Calculated properties

The (11-20) surface of SrCu2Ga [R-3m] (6.3 Å film) was studied in PBE+D4, where its electron work function equals 3.5 eV.
The (001) surface plane of C49 hafnium disilicide (3.7 Å thick layer) was studied in PW91, where its electron work function equals 4.1 eV. Experimentally, HfSi2 (Cmcm) has a work function of 4.51 eV (298 K).